First-principles data

With PET-OMat-S (machine-learned potential), we obtain for ZrMo2WTe8 [Pm] (remark: doubtful: it includes the strain energy of another functional's geometry) a heat of formation of -0.29 eV atom⁻¹. With PBE+rVV10L, we obtain for Sc2PCl3 [P4/mmm] (remark: doubtful: it includes the strain energy of another functional's geometry) a heat of formation of -1.66 eV atom⁻¹. Calculations on zircon-type BTaO4 with SCAN (remark: doubtful: it includes the strain energy of another functional's geometry) yield a heat of formation of -2.96 eV atom⁻¹. With PBEsol, we obtain for Ca4CTeI2 [C2/m] (remark: doubtful: it includes the strain energy of another functional's geometry) a heat of formation of -1.17 eV atom⁻¹.